Calculated properties

crystal; space group; theory; result; observed
magnesium antimonide; #142; DFT (r2SCAN); "density ρ 3.57 g/cm^3; energy relative to competing phases -122 meV atom⁻¹; cohesive energy of the solid 2.56 eV per atom"; Mg3Sb2 (P-3m1): density 4.09 g/cm³
Ag5TlSe (silver thallium selenide); #129; r²SCAN+rVV10; "density ρ 9.65 g/cm^3; cohesive energy of the solid 3.10 eV per atom; DOS at E_F 0.204 per eV per atom"; -
K5Na2Sr2Te3 (potassium sodium strontium telluride); #164; r²SCAN+rVV10; "density ρ 2.16 g/cm^3; energy relative to competing phases 91 meV atom⁻¹; cohesive energy of the solid 2.41 eV per atom"; -
La7Mg2N8; P-3m1; DFT-PBEsol; "density ρ 6.51 g/cm^3; energy relative to competing phases 3 meV atom⁻¹; DOS at E_F 0.18 per eV per atom"; -
NiMn5O12 (nickel manganese oxide); #65; r²SCAN+U; "density ρ 5.31 g/cm^3; energy relative to competing phases 66 meV atom⁻¹"; -
Ni6CrO8 (nickel chromium oxide); #71; r²SCAN+U+rVV10; "density ρ 6.26 g/cm^3; energy relative to competing phases 80 meV atom⁻¹; DOS at E_F 0.02 per eV per atom"; -
ScSbSe3; #62; r²SCAN+D4; density ρ 5.08 g/cm^3; -
TiVO2; Pbcm; r²SCAN+U; "density ρ 5.38 g/cm^3; energy relative to competing phases 215 meV atom⁻¹"; -